Compound  System  Method  Remark  Result
reaction [Au(H2O)2]⁺ + C2H3O2⁻ ⇌ [Au(C2H3O2)(H2O)] + H2O in water  ligand, in any protonation state: acetate  PBE0-D3(BJ)/SMD//B3LYP-D4 with no outer waters  the same calculation in ωB97M-V/SMD missed its lab check; the method's mean absolute error on like measurements is 8.8 log units  common logarithm of the equilibrium binding constant at 25 °C 10.4
reaction [Fe(C2H9N2)(OH)(H2O)4]³⁺ + C2H8N2 ⇌ [Fe(C2H8N2)2(H2O)2]³⁺ + 3 H2O in aqueous solution  ligand, in any protonation state: ethylenediamine  ωB97M-V/C-PCM//B3LYP-D4 with no outer waters  the same calculation in ωB97M-V/SMD missed its lab check  common logarithm of the equilibrium binding constant at 25 °C 11.3
reaction [Fe(NO3)2(H2O)4]⁺ + NO3⁻ ⇌ [Fe(NO3)3(H2O)2] + 2 H2O in aqueous solution  ligand, in any protonation state: nitrate  ωB97M-V/C-PCM//B3LYP-D4 with no outer waters  the same calculation in ωB97M-V/SMD missed its lab check  common logarithm of the equilibrium binding constant at 25 °C 10.4
the aqueous equilibrium [Ni(H2O)6]²⁺ + C5H7NO4²⁻ ⇌ [Ni(C5H7NO4)(H2O)3] + 3 H2O  ligand, in any protonation state: L-glutamate  LC-ωPBE-D3(BJ)/SMD//B3LYP-D4 with no outer waters  the same calculation in ωB97M-V/SMD missed its lab check; the method's mean absolute error on like measurements is 8.8 log units  common logarithm of the equilibrium binding constant at 25 °C 24.1
reaction [Cu(H2O)4]⁺ + H2NSO3⁻ ⇌ [Cu(H2NSO3)(H2O)3] + H2O in water  ligand, in any protonation state: sulfamate  DLPNO-CCSD(T)/CBS//B3LYP-D4 plus ωB97M-V/SMD solvation with no outer waters  the same calculation in ωB97M-V/SMD missed its lab check; the method's mean absolute error on like measurements is 9.5 log units  common logarithm of the equilibrium binding constant at 25 °C 4.0
anation of [GaF2(H2O)4]⁺ by F⁻ to yield [GaF3(H2O)3] and H2O in aqueous medium  -  PBE0-D3(BJ)/SMD//B3LYP-D4 with 12 explicit outer waters  the same calculation in ωB97M-V/SMD missed its lab check; the method's mean absolute error on like measurements is 2.2 log units  common logarithm of the equilibrium binding constant at 25 °C 2.5
aqueous-phase ligand substitution [TeCl4(H2O)2] + Cl⁻ → [TeCl5]⁻ + 2 H2O  -  r²SCAN-D4/SMD//B3LYP-D4 with 12 explicit outer waters  the same calculation in ωB97M-V/SMD missed its lab check; the method's mean absolute error on like measurements is 1.9 log units  common logarithm of the equilibrium binding constant at 25 °C -1.3
anation of [In(H2O)6]³⁺ by NO3⁻ in aqueous medium to yield [In(NO3)(H2O)5]²⁺ and H2O  ligand, in any protonation state: nitrate  DLPNO-CCSD(T)/CBS//B3LYP-D4 plus ωB97M-V/SMD solvation with no outer waters  the same calculation in ωB97M-V/SMD missed its lab check; the method's mean absolute error on like measurements is 9.5 log units  common logarithm of the equilibrium binding constant at 25 °C 4.4
reaction [Hg(H2O)6]²⁺ + CH2N5⁻ ⇌ [Hg(CH3N5)(OH)(H2O)2]⁺ + 3 H2O in aqueous solution  ligand, in any protonation state: 5-aminotetrazolate  DLPNO-CCSD(T)/CBS//B3LYP-D4 plus ωB97M-V/SMD solvation with no outer waters  the same calculation in ωB97M-V/SMD missed its lab check; the method's mean absolute error on like measurements is 9.5 log units  common logarithm of the equilibrium binding constant at 25 °C 18.8
aqueous complex formation ([Ru(H2O)6]^2+ + C3H3N2^- = [Ru(C3H4N2)(OH)(H2O)4]^+ + H2O)  ligand, in any protonation state: pyrazole  PBE0-D3(BJ)/SMD//B3LYP-D4 with 12 explicit outer waters  the same calculation in ωB97M-V/SMD missed its lab check; the method's mean absolute error on like measurements is 2.2 log units; a structure keeps a stray imaginary mode  common logarithm of the equilibrium binding constant at 25 °C 15.9
solution equilibrium Cl^- + [Ti(H2O)6]^3+ <=> [TiCl(H2O)5]^2+ + H2O with water as the solvent  -  r²SCAN-D4/SMD//B3LYP-D4 with no outer waters  the same calculation in ωB97M-V/SMD missed its lab check; the method's mean absolute error on like measurements is 8.8 log units  common logarithm of the equilibrium binding constant at 25 °C 12.7
[Cu(H2O)6]²⁺(aq) + N2H4(aq) ⇌ [Cu(N2H4)(H2O)5]²⁺(aq) + H2O  ligand, in any protonation state: hydrazine  PBE0-D3(BJ)/SMD//B3LYP-D4 with no outer waters  the same calculation in ωB97M-V/SMD missed its lab check; the method's mean absolute error on like measurements is 8.8 log units  common logarithm of the equilibrium binding constant at 25 °C 9.4
[Ga(H2O)6]³⁺(aq) + C2H3N3(aq) ⇌ [Ga(C2H3N3)(H2O)5]³⁺(aq) + H2O  ligand, in any protonation state: 1,2,3-triazole  ωB97M-V/C-PCM//B3LYP-D4 with no outer waters  the same calculation in ωB97M-V/SMD missed its lab check  common logarithm of the equilibrium binding constant at 25 °C 3.7
F⁻ coordination to aqueous [MnF3(H2O)3] forming [MnF4(H2O)2]⁻ with loss of H2O  -  ωB97M-V/SMD//B3LYP-D4 with no outer waters  this method missed its lab check; the method's mean absolute error on like measurements is 8.1 log units  common logarithm of the equilibrium binding constant at 25 °C 15.0; standard Gibbs free energy of reaction at 25 °C -85.9 kJ/mol
aqueous equilibrium [Y(H2O)8]³⁺ + HPO4²⁻ ⇌ [Y(HPO4)(H2O)8]⁺  ligand, in any protonation state: phosphate  ωB97M-V/SMD//B3LYP-D4 with no outer waters  this method missed its lab check; the method's mean absolute error on like measurements is 8.1 log units  common logarithm of the equilibrium binding constant at 25 °C 12.7; standard Gibbs free energy of reaction at 25 °C -72.5 kJ/mol
the aqueous equilibrium [Al(C2H3O2)(H2O)5]²⁺ + C2H3O2⁻ ⇌ [Al(C2H3O2)2(H2O)4]⁺ + H2O  ligand, in any protonation state: acetate  PBE0-D3(BJ)/SMD//B3LYP-D4 with no outer waters  the same calculation in ωB97M-V/SMD missed its lab check; the method's mean absolute error on like measurements is 8.8 log units  common logarithm of the equilibrium binding constant at 25 °C 10.9
reaction [Sn(H2O)5]²⁺ + C5H7O2⁻ ⇌ [Sn(C5H7O2)(H2O)2]⁺ + 3 H2O in aqueous solution  ligand, in any protonation state: acetylacetonate  r²SCAN-D4/SMD//B3LYP-D4 with no outer waters  the same calculation in ωB97M-V/SMD missed its lab check; the method's mean absolute error on like measurements is 8.8 log units  common logarithm of the equilibrium binding constant at 25 °C 20.2
F⁻ coordination to aqueous [MnF2(H2O)4] forming [MnF3(H2O)3]⁻ with loss of H2O  -  ωB97M-V/SMD//B3LYP-D4 with no outer waters  this method missed its lab check; the method's mean absolute error on like measurements is 8.1 log units  common logarithm of the equilibrium binding constant at 25 °C 8.4; standard Gibbs free energy of reaction at 25 °C -47.9 kJ/mol
[Fe(H2O)6]³⁺(aq) + C2H4N4(aq) ⇌ [Fe(C2H5N4)(OH)(H2O)4]³⁺(aq) + H2O  ligand, in any protonation state: 3-amino-1,2,4-triazole  ωB97M-V/SMD//B3LYP-D4 with no outer waters  this method missed its lab check; the method's mean absolute error on like measurements is 8.1 log units  common logarithm of the equilibrium binding constant at 25 °C 5.2; standard Gibbs free energy of reaction at 25 °C -29.5 kJ/mol
aqueous-phase conversion of [Bi(H2O)8]³⁺ to [Bi(C2H6O7P2)(H2O)6]⁺ by uptake of C2H6O7P2²⁻ and loss of 2 H2O  ligand, in any protonation state: 1-hydroxyethane-1,1-diphosphonate  r²SCAN-D4/SMD//B3LYP-D4 with 12 explicit outer waters  the same calculation in ωB97M-V/SMD missed its lab check; the method's mean absolute error on like measurements is 1.9 log units  common logarithm of the equilibrium binding constant at 25 °C 8.6
the aqueous equilibrium [BiCl2(H2O)6]⁺ + Cl⁻ ⇌ [BiCl3(H2O)3] + 3 H2O  -  r²SCAN-D4/SMD//B3LYP-D4 with no outer waters  the same calculation in ωB97M-V/SMD missed its lab check; the method's mean absolute error on like measurements is 8.8 log units  common logarithm of the equilibrium binding constant at 25 °C 10.7
solution equilibrium Br^- + [Al(H2O)6]^3+ <=> [AlBr(H2O)5]^2+ + H2O with water as the solvent  -  r²SCAN-D4/SMD//B3LYP-D4 with no outer waters  the same calculation in ωB97M-V/SMD missed its lab check; the method's mean absolute error on like measurements is 8.8 log units  common logarithm of the equilibrium binding constant at 25 °C 2.1
coordination of the C6H5O7³⁻ ligand to [Ca(H2O)9]²⁺ that forms [Ca(C6H5O7)(H2O)5]⁻ and liberates 4 H2O under aqueous conditions  ligand, in any protonation state: citrate  r²SCAN-D4/SMD//B3LYP-D4 with no outer waters  the same calculation in ωB97M-V/SMD missed its lab check; the method's mean absolute error on like measurements is 8.8 log units  common logarithm of the equilibrium binding constant at 25 °C 16.8
[Pd(NH3)2(H2O)2]²⁺(aq) + NH3(aq) ⇌ [Pd(NH3)3(H2O)]²⁺(aq) + H2O  -  r²SCAN-D4/SMD//B3LYP-D4 with 12 explicit outer waters  the same calculation in ωB97M-V/SMD missed its lab check; the method's mean absolute error on like measurements is 1.9 log units  common logarithm of the equilibrium binding constant at 25 °C 10.2
the aqueous equilibrium [Ga(H2O)6]³⁺ + C7H3NO4²⁻ ⇌ [Ga(C7H3NO4)(H2O)3]⁺ + 3 H2O  ligand, in any protonation state: dipicolinate  ωB97M-V/C-PCM//B3LYP-D4 with no outer waters  the same calculation in ωB97M-V/SMD missed its lab check  common logarithm of the equilibrium binding constant at 25 °C 44.2
the aqueous equilibrium [Ce(H2O)9]⁴⁺ + H3SiO4⁻ ⇌ [Ce(H3SiO4)(H2O)7]³⁺ + 2 H2O  ligand, in any protonation state: silicate  LC-ωPBE-D3(BJ)/SMD//B3LYP-D4 with no outer waters  the same calculation in ωB97M-V/SMD missed its lab check; the method's mean absolute error on like measurements is 8.8 log units  common logarithm of the equilibrium binding constant at 25 °C 27.3
complex formation in aqueous solution according to [Cu(H2O)4]⁺ + C6H5N3 ⇄ [Cu(C6H5N3)(H2O)2]⁺ + 2 H2O  ligand, in any protonation state: benzotriazole  ωB97M-V/SMD//B3LYP-D4 with 12 explicit outer waters plus a DLPNO-CCSD(T) correction found without them  the same calculation in ωB97M-V/SMD missed its lab check; the method's mean absolute error on like measurements is 2.3 log units  common logarithm of the equilibrium binding constant at 25 °C 6.2
[Pb(H2O)6]²⁺(aq) + F⁻(aq) ⇌ [PbF(H2O)3]⁺(aq) + 3 H2O  -  r²SCAN-D4/SMD//B3LYP-D4 with no outer waters  the same calculation in ωB97M-V/SMD missed its lab check; the method's mean absolute error on like measurements is 8.8 log units  common logarithm of the equilibrium binding constant at 25 °C 18.1
the aqueous equilibrium [Ru(H2O)6]³⁺ + C3H10N2 ⇌ [Ru(C3H10N2)(H2O)4]³⁺ + 2 H2O  ligand, in any protonation state: 1,3-diaminopropane  ωB97M-V/C-PCM//B3LYP-D4 with no outer waters  the same calculation in ωB97M-V/SMD missed its lab check  common logarithm of the equilibrium binding constant at 25 °C 34.7
the aqueous equilibrium [In(H2O)6]³⁺ + C3H4N2 ⇌ [In(C3H4N2)(H2O)5]³⁺ + H2O  ligand, in any protonation state: imidazole  LC-ωPBE-D3(BJ)/SMD//B3LYP-D4 with no outer waters  the same calculation in ωB97M-V/SMD missed its lab check; the method's mean absolute error on like measurements is 8.8 log units  common logarithm of the equilibrium binding constant at 25 °C 7.8
ligand-exchange equilibrium [In(H2O)6]³⁺ + C6H8N3O2⁻ ⇄ [In(C6H8N3O2)(H2O)3]²⁺ + 3 H2O in aqueous medium  ligand, in any protonation state: L-histidinate  ωB97M-V/SMD//B3LYP-D4 with no outer waters  this method missed its lab check; the method's mean absolute error on like measurements is 8.1 log units  common logarithm of the equilibrium binding constant at 25 °C 26.3; standard Gibbs free energy of reaction at 25 °C -150.2 kJ/mol
C2O4²⁻ coordination to aqueous [Cu(H2O)4]⁺ forming [Cu(C2O4)(H2O)]⁻ with loss of 3 H2O  ligand, in any protonation state: oxalate  ωB97M-V/SMD//B3LYP-D4 with 12 explicit outer waters plus a DLPNO-CCSD(T) correction found without them  the same calculation in ωB97M-V/SMD missed its lab check; the method's mean absolute error on like measurements is 2.3 log units  common logarithm of the equilibrium binding constant at 25 °C 5.7